Calculated properties

crystal  case  theory  remark  result
bilayer of GaSe-type GaInS2 (S-Ga-In-S from the bottom) on GaSe-type GaInS2 (S-In-Ga-S from the bottom) with its upper layer shifted 5/12 of the cell's long diagonal from AbbA AbbA stacking  sites lettered from the bottom, anions in capitals, AbbA BccB is at 1/3  r2SCAN+rVV10  not checked against measurements  relative stacking energy (AbbA BccB set to zero) 9.65 meV per unit cell; vertical distance between the nearest atomic planes of adjacent layers 3.196 Å; electrostatic potential offset between vacuum plateaus (top minus bottom) -0.2 mV
bilayer of GaSe-type In2SSe (S-In-In-Se from the bottom) on GaSe-type In2SSe (Se-In-In-S from the bottom) in AbbA AbbA stacking  bottom-up stacking notation, uppercase anions  HSE06-D3(BJ) on r2SCAN+rVV10 geometries  not checked against measurements; sensitive to the layer spacing, which this method didn't relax  relative stacking energy (AbbA BccB set to zero) 139.11 meV per unit cell